Computed values

When a single gas-phase pair of neutral V and Ga atoms (head-on approach along the lowest potential curve found, at the stated c.m. energy) is calculated with scalar-relativistic MP2 (remark: not checked against measurements), the distance of closest approach at 1 eV is 1.907 Å, the distance of closest approach at 30 eV is 1.254 Å, the distance of closest approach at 100 eV is 0.987 Å, the distance of closest approach at 300 eV is 0.745 Å, the distance of closest approach at 1000 eV is 0.528 Å and the distance of closest approach at 3000 eV is 0.3697 Å.
We ran B2GP-PLYP-D3(BJ)//ωB97X-D3(BJ) on the gas-phase DEA reaction SrBr2 + e⁻ → SrBr⁻ + Br (remark: not checked against measurements) and found that its reaction threshold energy from thermochemistry at 0 K is 3.05 eV.
When a parallel bilayer of InSe sliding from AbbA BccB to AbbA CaaC stacking (at +4% biaxial strain, sites lettered from the bottom, anions in capitals) is calculated with LDA (remark: not checked against measurements), the 2D elastic tensor component C11 of one layer is 45.0 N/m and the 2D elastic tensor component C12 of one layer is 8.9 N/m.
We ran r2SCAN+rVV10 on the ligand transfer F* + AlCl(CH3)2 → CH3* + AlFCl(CH3), which hands CH3 to a top Zn atom (originally bonded to 5 F) on (110) ZnF2 surface (surface area of 1.65 nm² per cell) (remark: not checked against measurements) and found that its adsorption energy E_ads prior to reaction, with negative values for exothermic adsorption is -2.24 eV, its reaction energy from the separated reactants to the separated products is 0.32 eV, its energy of the adsorbed products relative to the separated reactants, before desorption is -2.21 eV, its product desorption energy is 2.52 eV and its reaction energy from the separated reactants to the separated products, in the surface's lowest form found is 0.18 eV.
We ran harmonic transition-state theory on rev-vdW-DF2 on decomposition of surface-bound CNH2 to surface NH2 and a C adatom on Si-terminated tetragonal MoSi2(112) (remark: this method missed its lab check on barriers) and found that its log10 of the rate constant of the forward reaction in s⁻¹ at 200 °C is 1.3, its log10 of the rate constant of the forward reaction in s⁻¹ at 300 °C is 3.3 and its log10 of the rate constant of the forward reaction in s⁻¹ at 400 °C is 4.6.
We ran a collision-limit estimate on r2SCAN-D4//PBE0-D3(BJ) on the gas-phase reaction [V(OEt)4]2 → 2 V(OEt)4 (remark: not checked against measurements; a ground state's spin is unsure) and found that its log10 of an upper bound on the high-pressure rate constant in s⁻¹ at 200 °C is 9.9 and its log10 of an upper bound on the high-pressure rate constant in s⁻¹ at 300 °C is 11.9.
When gaseous CHF2CF2⁺ (singlet, cation of: 1,1,2,2-tetrafluoroethyl radical) is calculated with ωB97X-D3(BJ), the least positive Hirshfeld partial charge among the fluorine atoms is -0.01 e, the maximum F partial atomic charge (Hirshfeld) is 0.14 e, the Hirshfeld charge of the C atom with no attached H is 0.43 e and the Hirshfeld charge summed over the atoms of the CH moiety is 0.32 e.
We ran LAK + Landauer transport on the B interstitial at the (011) twin boundary of MnP-type NiSi (3.01 solute atoms/nm²) (remark: the same calculation in r2SCAN missed its lab check on pure metals' clean boundaries; may not be converged) and found that its added area-specific resistance vs. the undoped boundary is 0.54 fΩ m², its AR is 2.43 fΩ m², its mean electron reflection probability is 57.6 % and its area-normalised Landauer conductance, G/A is 0.2374 ×10¹⁵ S/m².
When Ag in an interstitial position in wurtzite AlN (P63mc, no. 186) is calculated with DD-RSH-CAM (remark: a lower state may be missing; this method missed its lab check), the lowest value of q among the stable charge states is -1 e.
We ran r2SCAN+rVV10 on NH(ads) on surface-fluorinated monoclinic-phase HfO2(-111) with 18.3 F per 100 Å² (undissociated, 0.76 molecules/nm²) (remark: not checked against measurements; the surface is metastable, as it has a lower form; a bond of the surface opens) and found that its adsorption energy, defined as E(adsorbate/surface) − E(surface) − E(free adsorbate) is -1.48 eV.
When a surface O atom (bonded to 2 Ga, and to C of the adsorbate; 0.1 Å above the adsorbate-free surface's top heavy atom) beside reacted hexafluoroacetylacetone (enol) (split into C5HF6O2 (on Ga and O) and H (on O)) on bare β-Ga2O3(010) (coverage 0.73 per nm²) is calculated with r2SCAN on r2SCAN+rVV10 geometries (remark: the surface is metastable, as it has a lower form; other products may be lower), the initial-state Bader charge of O (no core hole) is -1.16 e and the q_Bader(O) with the core hole (hole charge included) is -0.72 e.
We ran ωB97M-V/SMD//B3LYP-D4 on the aqueous hydrolysis of the Si-N bond of Si(NHSiH3)3-NH2 (Si3N4 cluster model) assisted by ethylenediamine (EDA) (3 additional explicit H₂O, etchant at 1 mol L⁻¹, alternative pathway (associative) rather than the lowest found) (remark: this method missed its lab check; ωB97M-V's Si-N barriers are far below those from measured etch rates) and found that its ΔG‡ at 25 °C (maximum rise in G from the reactants or any prior minimum) is 73.7 kJ mol⁻¹.
When NEt3 adsorbed on Mo(110), with half a layer of O in threefold hollows (2×1) (coverage 0.89 per nm², intact) is calculated with r2SCAN+rVV10, the adsorbate charge state from Bader charge analysis (net charge, electron gain negative) is 0.09 e and the work function shift upon adsorption is -0.95 eV.
We ran PBEsol on the Σ13 (320)[001] symmetric tilt grain boundary in rock-salt TaC (remark: not checked against measurements) and found that its separation work is 2.87 J m⁻².
When aniline adsorbed on Si(100)-(2×1), with one H on each dimer atom (1.18 nm² cell, gas at 10 Pa) is calculated with transition-state theory on HSE06-D3(BJ)//r2SCAN+rVV10 (remark: not checked against measurements), the log10 of the equilibrium site occupancy (fraction of sites) by the intact molecule at 250 °C, neglecting reactions is -8.2.
When one Pt atom on a free-standing pristine MoS2 monolayer with the trigonal prismatic 1H structure is calculated with HSE06+rVV10 on r2SCAN+rVV10 geometries (remark: not checked against measurements), the through-plane migration barrier across the sheet from the landing site is 4.20 eV.
We ran optB88-vdW//rev-vdW-DF2 on *CHCHCHCHCH → *CHCHCCHCH + *H on theta-CuAl2(001) (Al-terminated) (remark: the same calculation in rev-vdW-DF2 missed its lab check) and found that its activation barrier relative to the adsorbed reactant is 1.08 eV.
When the elementary step SiClCH3* + * → CH3* + SiCl* on Ni(111) is calculated with rev-vdW-DF2 (remark: not checked against measurements), the reaction energy E_rxn, non-interacting separate adsorbates is 0.10 eV.
We ran r²SCAN on a free-standing 3 nm thick (100) film of NiAl (Pm-3m, no. 221) (21 atomic planes, top and bottom surfaces terminated by aluminum) (remark: this method missed its lab check on elements' work functions) and found that its work function is 3.91 eV.
We ran r2SCAN + T-matrix and Boltzmann transport on Mg on Al's site in zinc-blende AlAs (F-43m) (charge -1, no free-carrier scattering, 1e20 defects/cm³) (remark: this method missed its lab check on dopants that give free carriers; the defect's scattering is probably a little low) and found that its lattice contribution to thermal conductivity at room temperature including boundary scattering with Lb = 20 nm is 7.72 W/(m K), its lattice contribution to thermal conductivity at room temperature including boundary scattering with Lb = 100 nm is 18.0 W/(m K) and its lattice contribution to thermal conductivity at room temperature including boundary scattering with Lb = 1000 nm is 36.8 W/(m K).
When gaseous CrOCl3 (name: trichlorooxochromium) is calculated with B2GP-PLYP-D3(BJ)//ωB97X-D3(BJ) (remark: not checked against measurements; the double hybrid and the other functionals disagree; spin-contaminated), the IE_v is 7.36 eV and the adiabatic ionization energy (AIE) is 7.42 eV.
When the 180° DW on (010) in o-Hf0.5Zr0.5O2 (Pca21) (with the tetragonal pattern kept and the polar layers shifted by half a cell, cations ordered in planes that alternate along c, at +2% biaxial strain across the polar axis) is calculated with HSE06 on r2SCAN+rVV10 geometries (remark: not checked against measurements; no true barrier, as the top lies below an end in this method), the areal energy barrier for the whole domain wall to move by one step, oxygen not leaving its cation tetrahedron is -18.5 mJ/m².
We ran transition-state theory on r2SCAN+rVV10 (no better than guessing on published processes) on the initial uptake of bis(ethylcyclopentadienyl)ruthenium after the inhibitor N,N-dimethylaniline (100 Pa; a full layer wherever it stays) on bare TiN(100) versus amorphous Si3N4 with 4.3 NH2 and 4.3 NH per nm² (precursor at 10 Pa) (remark: this method missed its lab check on sticking probabilities; first steps on ideal surfaces, not a film's selectivity; one patch of a glass that a learned potential made; the slab has a lower form; this approach missed its lab check on selectivity) and found that its log₁₀(r(TiN(100))/r(Si3N4)), T = 350 °C is -4.5.
When the reaction Mo(CO)6 → Mo(CO)5* + CO at a full inhibitor layer of benzenethiol (bound by PhSH + OH* → C6H5S* + H2O; 2.7 per nm²) on a-Al2O3 (7.2 OH/nm²) (1.11 nm² surface unit cell, gas-phase pressure of 10 Pa) is calculated with transition-state theory on rev-vdW-DF2//r2SCAN+rVV10 (remark: not checked against measurements; an unconfirmed saddle; one patch of a glass that a learned potential made; the slab has a lower form; with estimated vibrations), the log10 of the net turnover frequency in s⁻¹ at 150 °C, neglecting competing reactions is -24.9, the log10 of the net turnover frequency in s⁻¹ at 250 °C, neglecting competing reactions is -20.2 and the log10 of the net turnover frequency in s⁻¹ at 350 °C, neglecting competing reactions is -17.0.
We ran r2SCAN + SOC on ZrOsGe (P-62m) (r2SCAN structure) and found that its vF (Fermi-surface average) is 5.04 ×10⁵ m/s.
When the gas-phase reaction BiH2(NMe2) → BiH3 + MeN=CH2 is calculated with PBE0-D3(BJ) (remark: not checked against measurements), the single-step enthalpy barrier at 298 K is 256.6 kJ mol⁻¹ and the entropy of activation at 298 K and 1 bar (one step) is 0 J/(mol K).
We ran ωB97M-V//ωB97X-D3(BJ) on the gas-phase dissociation NbF4(NHMe) → NbF3(NHMe) + F (remark: not checked against measurements) and found that its D_0 is 5.34 eV.
When P on N's site in β-Si3N4 (P63/m) (on the N site with 3 Si neighbours at a mean 1.73 Å, net spin 1 μB at charge +1 and 0 μB at charge 0, in a metastable form at charge 0) is calculated with HISS (remark: one charge is never the lowest (negative U); such values missed their lab check), the vertical emission energy for radiative electron capture at charge state +1 is 3.28 eV, the vertical photoionisation energy for electron release from charge state 0 is 4.92 eV, the vertical optical emission energy, defect to valence band, charge 0 before capture is 1.71 eV and the vertical photoionization energy for hole emission from charge state +1 is 3.34 eV.
We ran optB86b-vdW on WSSe on WSe2 (bilayer, AbA BcB, S-W-Se bottom to top) (anion positions in capital letters, lowest plane first, strained to remove the lattice mismatch) (remark: not checked against measurements) and found that its computed electronic band gap is 1.0 eV.
When the exchange reaction Ni(CH2CHCH2)2(g) + Si2H6(g) → NiH(CH2CHCH2)(g) + CH2CHCH2SiH2SiH3(g) is calculated with transition-state theory with Eckart tunneling on r2SCAN-D4//ωB97X-D3(BJ) (remark: not checked against measurements), the log₁₀ of the rate coefficient in cm³ molecule⁻¹ s⁻¹ at 100 °C in the high-pressure limit is -29.7, the log₁₀ of the rate coefficient in cm³ molecule⁻¹ s⁻¹ at 200 °C in the high-pressure limit is -24.9, the log₁₀ of the rate coefficient in cm³ molecule⁻¹ s⁻¹ at 300 °C in the high-pressure limit is -21.8 and the log₁₀ of the rate coefficient in cm³ molecule⁻¹ s⁻¹ at 400 °C in the high-pressure limit is -19.7.
When orthorhombic Pca2_1 ZrO2 with Al and Sc on 3.12% and 3.12% of the cation sites and compensating V_O on 1.56% of the O sites (unstressed, one Zr30AlScO63 SQS, uniform polarization inversion, polar → tetragonal → reversed polar) is calculated with HSE06 on r2SCAN+rVV10 geometries (remark: not checked against measurements), the ΔEsw (switching barrier) is 37.7 meV per formula unit.
We ran PBEsol on HSE06 geometries on a vacancy on the O sublattice in hexagonal GeO2 (charge +1, spin 1/2, about C1 symmetry, nucleus: O with 2 Ge at 1.74 to 1.76 Å, 1.76 Å from the atom with the most spin) (remark: this charge is never the stable one) and found that its isotropic hyperfine interaction with the oxygen-17 nucleus is -76.8 MHz, its axial component of the ¹⁷O hyperfine tensor, (A∥ − A_iso)/2 is -12.4 MHz, its electric quadrupole interaction constant eQV_zz/h of O-17 is -7.49 MHz and its Voronoi spin population of the atom is 0.081 electrons.